GeNiRu$_3$Si$_2$Zr$_2$ (Amm2)
functional: r²SCAN
remark: doubtful: the cell and its end members may not have kept one structure
Zr$_2$Ru$_3$NiSi$_3$–Zr$_2$Ru$_3$NiGe$_3$ mixing energy (Amm2 endmembers as reference): 21.80 meV/atom